formula  symmetry  case  theory  remark  result
Mg-Sn co-doped h-BN-like AlN (4.17% Mg, 4.17% Sn of cation sites), constrained to be planar  -  fully relaxed, single Al$_{44}$Mg$_2$Sn$_2$N$_{48}$ SQS  HSE06 on r²SCAN+rVV10 geometries  not checked against measurements  highest filled level relative to the wurtzite phase's (aligned at the anions) 1.04 eV; lowest empty level relative to the wurtzite phase's (aligned at the anions) 0.37 eV
a free-standing (100) film of 6 cation layers cut from antipolar orthorhombic (Pbca) Hf0.5Zr0.5O2  -  indexed on a 10.0 × 5.2 × 5.1 Å cell, Hf and Zr in alternate planes, with 1 H2O taken up on each face per 27 Å² cell  one-shot HSE06 on r²SCAN+rVV10 orbitals and geometries  not checked against measurements; sensitive to the arrangement of H  change in ionisation energy from the bare film (from the bulk band edge, mean of both faces) -0.87 eV
Ni$_2$YP$_2$  I4/mmm, #139  structure optimized with r2SCAN  GGA-PBEsol  -  ballistic conductance per area (across the (001) plane) 0.533 ×10¹⁵ S/m²; ballistic conductance per area (across the (100) plane) 0.460 ×10¹⁵ S/m²; ballistic conductance per area (across the (110) plane) 0.456 ×10¹⁵ S/m²; ballistic conductance per area (across the (101) plane) 0.484 ×10¹⁵ S/m²; ballistic conductance per area (across the (111) plane) 0.469 ×10¹⁵ S/m²
substitutional P at the Al site of the Σ5 (310)[001] symmetric tilt grain boundary in CsCl-type RhAl  -  A = 0.84 nm² per solute  GGA-PBEsol  not checked against measurements  Rice-Wang change in the work of separation per solute atom (negative if embrittling) (solute left where the cleavage finds it) -0.83 eV
O_i defect in amorphous In-Ga-Zn oxide, cation ratio In:Ga:Zn = 10:1:1  -  site geometry at q = 0: peroxide, O(1)–In 2.29, 2.37 Å, O(2)–Zn 2.07 Å, O(2)–In 2.18, 2.30 Å  HSE  a learned potential made the glass; not checked against measurements, and a related check on crystals missed; a single hole may be bound too weakly; one site in one model  effective correlation energy U -0.01 eV
monoclinic gallium oxide  -  As on the O site, threefold-coordinated O site with two tetrahedral Ga neighbors, -1 charge state, As displaced off-site, free-carrier scattering neglected, defect concentration 1×10²⁰ cm⁻³, lattice parameters b < c < a  HSE06 (partly with r²SCAN force constants) + T-matrix and Boltzmann transport  the same calculation in r2SCAN missed its lab check on dopants that give free carriers; the defect's scattering is probably a little low  lattice thermal conductivity at 300 K (along a) 9.76 W/(m K); lattice thermal conductivity at 300 K (along b) 14.4 W/(m K); lattice thermal conductivity at 300 K (perpendicular to a and b) 12.8 W/(m K)
H-passivated Ge(100)-2×1 surface made up of H–Ge–Ge–H dimers  -  band of the rock of CH3 bonded to N (mixed with the antisymmetric deformation of CH3 bonded to N; the highest in wavenumber of 3 such; 3 modes per cell) at the reacting site after the step Ge-H* + Hf(NMe2)4 → Ge-Hf(NMe2)3* + HNMe2, simulation cell of 1.3 nm²  r²SCAN+rVV10  not checked against measurements; this method's intensities are noisy on Si and Ge, and weak ones by twofold or more; the product may have lower forms  infrared intensity (per cell, field normal to the surface) 16 km/mol
gaseous AlH2Et  -  name: ethyldihydridoaluminium  binary-encounter-Bethe (BEB) theory on Hartree-Fock orbitals with an ωB97M-V threshold  not checked against measurements  total electron-impact ionization cross section at 70 eV 9.68 Å²; total electron-impact ionization cross section at 100 eV 9.15 Å²; total electron-impact ionization cross section at 200 eV 6.95 Å²; total electron-impact ionization cross section at 500 eV 3.94 Å²; total electron-impact ionization cross section at 1000 eV 2.35 Å²
a-InGaZnO$_4$ (cooling rate 270 K/ps)  -  Ga atom (bonded to 4 O; 3.78 Å from the defect) at an O vacancy holding two H (charge 0; as two H on metals; the missing O was bonded to 3 Zn; nearest metals Zn at 1.6 Å, Zn at 2.1 Å, Zn at 2.3 Å, Zn at 3.1 Å and In at 3.7 Å)  r²SCAN  such values missed their lab check; a learned potential made the glass  quadrupole coupling C_Q of ⁷¹Ga 26.7 MHz; field-gradient asymmetry η 0.43
*SiClI → *SiCl + *I on C54-TiSi$_2$(111) (Si-terminated)  -  -  optB88-vdW//rev-vdW-DF2  the same calculation in rev-vdW-DF2 missed its lab check  activation barrier from the adsorbed reactant 0.44 eV
Si$_2$Cl$_6$* → SiCl$_2$SiCl$_3$* + Cl* on Co-precovered, Si-terminated CoSi$_2$(111) (2.7 Co/nm²)  -  A = 1.12 nm²  harmonic transition-state theory on RPBE//rev-vdW-DF2  DFT didn't follow the whole path; the saddle is mainly another motion than the bond's breaking  log10 of the reaction probability per collision from the gas (300 °C) -10.3
Cu on Ta's site in amorphous Ta39Al14N47  -  mean over sites  PBEsol on r²SCAN geometries  not checked against measurements; a learned potential made the glass; some hops differ from the host atom's; sites were chosen for an easy hop of the host's atom  binding energy to a neighbouring Ta vacancy (positive if they attract) -0.59 eV; activation energy of the vacancy hop relative to Ta's own (barrier difference less binding) -0.59 eV
RuO$_4$ on Al-terminated RuAl(100) with 22.3 Ru atoms per nm² preadsorbed  -  A = 1.07 nm²  rev-vdW-DF2  the program warned about an electronic state; it may split as it lands; the layer is metastable  net Bader charge on the adsorbate -1.86 e; work function change on adsorption 0.47 eV; highest harmonic wavenumber of the adsorbate 667 cm-1
all-amorphous ZrO$_2$/SiO$_2$ layer stack  -  int. 1  HSE  one small model of the interface; this method missed its lab check  valence band offset (VBM of amorphous ZrO2 less that of amorphous SiO2) 0.78 eV; conduction band offset (CBM of amorphous SiO2 less that of amorphous ZrO2) 1.63 eV
perovskite cell of 8 BaTiO$_3$ units with 7 of its barium atoms replaced by calcium  -  one quasi-random cell, stress-free, space group Pm, pseudocubic axes a ≤ b ≤ c, single domain at 0 K and fixed strain  r²SCAN+rVV10 with PBEsol's Born charges and ε∞  this method missed its lab check; seems to include a switch that may be irreversible; the cell is polar, so this may be a frozen ferroelectric's response  permittivity between fields of ±1 MV/cm (along a) 283; polarization induced by 1 MV/cm (along a) 24.97 μC/cm²; energy density stored at 1 MV/cm (along a) 10.73 J/cm³
Pt5AlP  P4/mmm  r2SCAN structure  PBEsol + Boltzmann transport with a constant mean free path  the same calculation in r2SCAN missed its lab check  apparent carrier density from the size of the mean Hall coefficient at 295 K 1.24 ×10²² cm⁻³; Hall mobility at 295 K per nm of mean free path 1.30 cm²/(V s)
bare alpha-Al$_2$O$_3$ (0001)  -  C atom (bonded to H, C and N; C-C 1.37 Å, C-N 1.37 Å) of intact adsorbed pyrrole, at a coverage of 0.73/nm²  r²SCAN ΔSCF on r²SCAN+rVV10 geometries  not checked against measurements  core-level C 1s binding-energy shift (relative to C bonded to H, N and C in gaseous pyrrole) -0.03 eV; initial-state part of the C 1s shift (relative to C bonded to H, N and C in gaseous pyrrole) 0.92 eV; final-state (screening) part of the C 1s shift (relative to C bonded to H, N and C in gaseous pyrrole) -0.95 eV
clean Mo(110)  -  Mo(CO)6 adsorbed on a full inhibitor layer of pyrrole (bound by pyrrole → C4H4N* + ½ H2; 4.6 per nm²), supercell area of 1.54 nm²  rev-vdW-DF2//r²SCAN+rVV10  not checked against measurements  molecular adsorption energy (negative if bound) -0.48 eV
rock salt ZnO with Cd on 33.3% of the cation sites  -  stress-free, one quasi-random Zn32Cd16O48 cell  r²SCAN  the same calculation in r2SCAN+rVV10 missed its lab check  energy relative to the wurtzite phase 141.7 meV per formula unit
amorphous Si$_3$N$_4$, surface groups: 4.3 NH$_2$/nm² + 4.3 NH/nm²  -  reaction Ru(tmm)(CO)3 → Ru(tmm)(CO)2* + CO (Ru(tmm)(CO)3 = tricarbonyl(trimethylenemethane)ruthenium) at a full inhibitor layer of methanesulfonic acid (bound by MeSO3H + NH2* → CH3SO3* + NH3; 3.4 per nm²), 1.16 nm² periodic slab, gas held at 10 Pa  transition-state theory on r²SCAN+rVV10  not checked against measurements; from a constrained structure, not a true saddle; its edge-sharing tetrahedra may be unusually reactive; one patch of a glass that a learned potential made; the slab has a lower form; with estimated vibrations  log10 of the prefactor of the reaction from the adsorbed state in s⁻¹ (250 °C) 13.5; log10 of the rate constant of the reaction from the adsorbed state in s⁻¹ (250 °C) -24.0
gaseous SiOI  -  name: iodooxosilicon  binary-encounter-Bethe (BEB) theory on Hartree-Fock orbitals with an ωB97M-V threshold  not checked against measurements  electron-impact ionization rate coefficient (Maxwellian electrons, kT = 2 eV) 2.7e-16 m³/s; electron-impact ionization rate coefficient (Maxwellian electrons, kT = 3 eV) 2.2e-15 m³/s; electron-impact ionization rate coefficient (Maxwellian electrons, kT = 5 eV) 1.4e-14 m³/s; electron-impact ionization rate coefficient (Maxwellian electrons, kT = 10 eV) 6.9e-14 m³/s
aluminum nitride  -  P on the Al site, in the q = -2 charge state  r²SCAN  such values missed their lab check, which had only other elements  initial-state Al 2p binding-energy shift from the perfect crystal (mean over 2 atoms 2.5 Å from the defect's centre) -0.81 eV; initial-state Al 2p binding-energy shift from the perfect crystal (mean over 2 atoms 2.9 Å from the defect's centre) -1.00 eV; initial-state Al 2p binding-energy shift from the perfect crystal (mean over 2 atoms 3.1 Å from the defect's centre) -0.54 eV; initial-state Al 2p binding-energy shift from the perfect crystal (mean over 2 atoms 3.2 Å from the defect's centre) -0.80 eV; initial-state Al 2p binding-energy shift from the perfect crystal (mean over 2 atoms 3.6 Å from the defect's centre, the lower in value of 2 sorts there) -1.33 eV; initial-state Al 2p binding-energy shift from the perfect crystal (one atom 3.6 Å from the defect's centre, the higher in value of 2 sorts there) -1.30 eV
a-TiO$_2$ with an OH site density of 4.1 sites/nm²  -  reaction O-H* + TiCl4 → O-TiCl3* + HCl, 1.46 nm² periodic slab, gas held at 10 Pa  transition-state theory on HSE06-D3(BJ)//r²SCAN+rVV10  r2SCAN+rVV10 missed its lab check on sticking probabilities; a higher saddle may lie on the way; one patch of a glass that a learned potential made; the adsorbed molecule has a nearly broken bond  Arrhenius activation energy of the reaction from the adsorbed state (250 °C) 0.37 eV; log10 of the rate constant of the reaction from the adsorbed state in s⁻¹ (250 °C) 9.5
wurtzite beryllium oxide  P6$_3$mc, #186  F interstitial  DD-RSH-CAM  a lower state may be missing; the host's gap may be too wide; this method missed its lab check  transition level above valence band (+1/-1) 4.75 eV; transition level below conduction band (+1/-1) 6.92 eV
gas-phase reaction InBr3 → InBr2 + Br  -  -  a collision-limit estimate on r²SCAN-D4//PBE0-D3(BJ)  not checked against measurements  log10 of an upper bound on the high-pressure rate constant in s⁻¹ (200 °C) -16.0; log10 of an upper bound on the high-pressure rate constant in s⁻¹ (300 °C) -10.2; log10 of an upper bound on the high-pressure rate constant in s⁻¹ (400 °C) -6.1
ditungsten carbide  P$\bar{3}$1m, #162  vacancy-mediated Al diffusion, on the W sublattice, in a pair with one W vacancy  optB86b-vdW on r²SCAN geometries  not checked against measurements  solute-vacancy binding energy (positive if they attract) 0.06 eV
H-transfer step from adsorbed CHCHCCH to the Ru(10$\bar{1}$5) surface, CHCHCCH* → CHCHCC* + H*  -  -  rev-vdW-DF2  this method missed its lab check  activation barrier from the adsorbed reactant 0.51 eV
elementary step SiCl$_3$OH* + * → SiCl$_3$* + OH* on Si-terminated Mo$_5$Si$_3$(110)  -  -  harmonic transition-state theory on r²SCAN+rVV10//rev-vdW-DF2  the same calculation in rev-vdW-DF2 missed its lab check on barriers; the saddle is mainly another motion than the bond's breaking  log10 of the forward rate constant in s⁻¹ (200 °C) 4.2; log10 of the forward rate constant in s⁻¹ (300 °C) 5.6; log10 of the forward rate constant in s⁻¹ (400 °C) 6.5; log10 of the backward rate constant in s⁻¹ (300 °C, per site at unit coverages) 0.4; log10 of the reaction probability per collision from the gas (300 °C) -7.2
Ru adatom on substrate-free graphene with a 5/7-ring tilt grain boundary of misorientation 21.8°  -  -  RPBE on r²SCAN+rVV10 geometries  not checked against measurements  barrier to pass through the sheet from where it lands 3.96 eV
hafnium  P6$_3$/mmc, #194  dissolved Cu  optB86b-vdW on r²SCAN geometries  the same calculation in r2SCAN missed its lab check; this route is in doubt  equilibrium activation energy of diffusion as an interstitial, from its most stable site 2.11 eV
a-InZnO (In:Zn = 1:3)  -  O atom (bonded to 2 In and 1 Zn; to 3 In and 1 Zn without the defect; 1.55 Å from the defect) at interstitial H (charge +1; as a hydroxyl; nearest metals Zn at 2.4 Å, Zn at 2.5 Å, Zn at 2.5 Å, Zn at 2.5 Å and In at 2.6 Å)  r²SCAN  such values missed their lab check; a learned potential made the glass  quadrupole coupling C_Q of ¹⁷O 3.34 MHz; field-gradient asymmetry η 0.54
gas-phase reaction TeI2 + NH3 → TeI(NH2) + HI  -  -  ωB97M-V//PBE0-D3(BJ)  not checked against measurements  reaction enthalpy at 298 K 80.3 kJ/mol; Gibbs energy of reaction at 298 K and 1 bar 80 kJ/mol; Gibbs energy of reaction at 500 K and 1 bar 79 kJ/mol; Gibbs energy of reaction at 700 K and 1 bar 77 kJ/mol